Task: estimate the DD-PBE0 on HSE06 geometries result for an Al–N defect pair (Al_Hf–N_O) in HfO₂ (Pca2₁) (charge +1, spin 1/2, on the O site with 3 Hf at a mean 2.10 Å, about C1 symmetry, nucleus: Hf with 6 O at 2.03 to 2.20 Å and 1 N at 2.34 Å, 2.34 Å from the atom with the most spin) (remark: the electron may be partly the host's own; the isotropic part lacks core polarization).
Answer: ¹⁷⁷Hf isotropic hyperfine parameter a_iso -14.5 MHz and axial part (A∥ − A_iso)/2 of the ¹⁷⁷Hf hyperfine tensor -0.59 MHz